Calculated properties

DFT-r2SCAN run on NpO(PO4) in Pnma finished: electron effective mass m* = 5.20 m₀
r²SCAN shifted to the HSE06 gap + spin-orbit coupling run on Ca4PbSn in P4/mmm finished: no(589 nm) = 3.41, refractive index n in the crystallographic c direction at λ = 589 nm = 3.37
DFT-r2SCAN run on Ag3Au2Zn in Cmmm finished: interband ε2 at 3 eV = 4.1, interband ε2 at 5 eV = 4.3
DFT-r2SCAN run on LaScMgGe₂ in I4̄m2 finished: lightness (L*) = 74, CIE 1976 a* coordinate = 2, CIELAB b* (+ yellow, − blue) = 1, C*ab = 2
DFT-r2SCAN run on BaIr2In5 in Immm (remark: metallic, and in good metals electrons carry most of the heat) finished: Pugh ratio (K/G) = 2.18, longitudinal elastic wave velocity (vl) = 3.28 km/s, transverse sound velocity = 1.75 km/s, average acoustic velocity = 1.95 km/s, Debye temperature = 201 K, κL,min = 0.45 W/(m·K)
r²SCAN+rVV10 run on CdSb₆S₈I₄ in P1̄ finished: in-plane electron effective mass = 0.30 m₀, electron effective mass for density of states calculations = 0.33 m₀, effective density of states for electrons at T = 300 K = 4.8e+18 per cm³, ΔE to next CB = 0.40 eV, effective hole mass = 0.94 m₀, in-plane hole effective mass m*h,∥ = 0.74 m₀
r²SCAN+rVV10 run on C₁₇H₁₄O in P1̄ finished: C 2p orbital occupancy per atom = 2.8, C 2p-band center vs. VBM (occupied states) = -4.78 eV, H 1s orbital occupancy per atom = 0.7, H 1s-band center vs. VBM (occupied states) = -5.53 eV, O 2p orbital occupancy per atom = 4.6, O 2p-band center vs. VBM (occupied states) = -3.75 eV
r²SCAN+rVV10 run on Rb₂Na₂BaSb₂ in R3̄m, Mössbauer hyperfine parameters of 121Sb finished: isomer shift at Sb nuclei (InSb standard) = 1.22 mm/s, e²qQ for Sb = -0.15 mm/s, Vzz(Sb) = 0.34 ×10²¹ V/m², electric field gradient asymmetry η at the antimony nucleus = 0.00